formula, space group, case, functional, remark, result, expt.
bcc Hf, -, treated as non-magnetic, r2SCAN, -, computed bandgap energy 0.00 eV, "Hf (phase not stated): band gap 0 eV (a metal, no gap)"
orthorhombic V2O5, Pmmn, -, "a calculation of effective masses (r2SCAN on HSE06's structure, without spin-orbit coupling)", -, abs(E_v↑ − E_v↓) 0.00 eV, -
MgHgSb4, F222, (131) surface, r2SCAN+rVV10, perhaps lowered by a distortion, specific surface energy 0.43 J/m^2, -
orthorhombic Ta5W4B2, Cmmm, (041) slab, r2SCAN, -, specific surface energy 3.77 J/m^2, -